- FeCo4Ga3 [P4/mmm]: PBEsol density of states within about 0.2 eV of the Fermi energy 0.535 states/eV per atom, near-EF spin polarization 12.54 %, largest atomic spin magnetic moment 2.766 Bohr magnetons
- tetragonal Eu4Sb2O [I4/mmm, #139], +2.4% biaxial strain parallel to (001): SevenNet-l3i5 (machine-learned potential) V/N 29.6 A^3/atom
- cubic Sc2PdCu [Fm-3m, #225]: PBEsol (remark: doubtful: differences from other cells or methods may come from unequal k-meshes, smearings or other settings) Hill shear modulus 41.26 GPa, polycrystalline Young's modulus (Hill) 110.2 GPa, elastic modulus C11 155.0 GPa, elastic modulus C12 89.32 GPa, elastic modulus C44 48.05 GPa
- tetragonal WPt4 [I4/m, #87]: EAM (force field) (remark: without LO-TO splitting) highest Γ-point phonon frequency 145 cm⁻¹